Simulation summary

Ir adatom on free-standing 1L 1H-MoTe2 with one V_Mo point defect; RPBE on r2SCAN+rVV10 geometries (remark: not checked against measurements; leaving the opening costs more); barrier to cross the sheet from its most stable binding site 4.29 eV
one Hf atom on free-standing pristine monolayer GaS; HSE06+rVV10 on r2SCAN+rVV10 geometries (remark: not checked against measurements; the highest hop lies on one face, not in the crossing; a lower state that displaces an atom of the sheet isn't counted); barrier to cross the sheet from its most stable binding site 1.90 eV
one Mo atom on free-standing monolayer 1H-MoSe2 with one Mo vacancy; rev-vdW-DF2 on r2SCAN+rVV10 geometries (remark: not checked against measurements; leaving the opening costs more); barrier to cross the sheet from its most stable binding site 7.92 eV
one Cu atom on free-standing pristine hexagonal bilayer SiO2; rev-vdW-DF2 on r2SCAN+rVV10 geometries (remark: not checked against measurements); barrier to cross the sheet from its most stable binding site 0.35 eV
one Sb atom on free-standing monolayer 1H-WS2 with one W vacancy; RPBE on r2SCAN+rVV10 geometries (remark: not checked against measurements; assumes that the spin changes freely; leaving the opening costs more); barrier to cross the sheet from its most stable binding site 2.27 eV
single Ru atom on freestanding monolayer 1H-WSe2 with an O_Se substitutional defect in the upper face; HSE06+rVV10 on r2SCAN+rVV10 geometries (remark: not checked against measurements; assumes that the spin changes freely; a lower state that displaces an atom of the sheet isn't counted); barrier to cross the sheet from its most stable binding site 1.75 eV
Bi adatom on free-standing 1L 1H-WSe2 with one V_W point defect; HSE06+rVV10 on r2SCAN+rVV10 geometries (remark: not checked against measurements; assumes that the spin changes freely; leaving the opening costs more); barrier to cross the sheet from its most stable binding site 2.69 eV
Sn adatom on free-standing 1L 1H-WSe2 with one V_W point defect; RPBE on r2SCAN+rVV10 geometries (remark: not checked against measurements; assumes that the spin changes freely; leaving the opening costs more); barrier to cross the sheet from its most stable binding site 1.88 eV
one Al atom on free-standing monolayer h-BN with a 21.8° tilt boundary of pentagons and heptagons, with N-N bonds; RPBE on r2SCAN+rVV10 geometries (remark: not checked against measurements; the highest hop lies on one face, not in the crossing); barrier to cross the sheet from its most stable binding site 2.43 eV
Sn single atom on pristine 1T-phase PtSe2 monolayer, free-standing; RPBE on r2SCAN+rVV10 geometries (remark: not checked against measurements); barrier to cross the sheet from its most stable binding site 2.04 eV
single Au adatom on a free-standing pristine hexagonal SiO2 bilayer; rev-vdW-DF2 on r2SCAN+rVV10 geometries (remark: not checked against measurements); barrier to cross the sheet from its most stable binding site 0.80 eV
isolated Rh atom on a suspended pristine GaSe monolayer; rev-vdW-DF2 on r2SCAN+rVV10 geometries (remark: not checked against measurements); barrier to cross the sheet from its most stable binding site 2.24 eV
W adatom on freestanding pristine 1H-WSe2 monolayer, biaxially stretched by 4%; RPBE on r2SCAN+rVV10 geometries (remark: not checked against measurements; the top is a crossing of two electronic states; assumes that the spin changes freely); barrier to cross the sheet from its most stable binding site 3.46 eV
one W atom on free-standing pristine monolayer InSe; r2SCAN+rVV10 (remark: not checked against measurements); barrier to cross the sheet from its most stable binding site 2.54 eV
one Al adatom on free-standing monolayer 1H-MoS2 with a 21.8° pentagon-heptagon tilt boundary containing Mo-Mo bonds; rev-vdW-DF2 on r2SCAN+rVV10 geometries (remark: not checked against measurements; the top is a crossing of two electronic states; assumes that the spin changes freely; leaving the opening costs more); barrier to cross the sheet from its most stable binding site 0.32 eV
single Ta atom on freestanding monolayer 1H-WSe2 with an O_Se substitutional defect in the upper face; r2SCAN+rVV10 (remark: not checked against measurements; the highest hop lies on one face, not in the crossing; assumes that the spin changes freely; a lower state that displaces an atom of the sheet isn't counted); barrier to cross the sheet from its most stable binding site 2.47 eV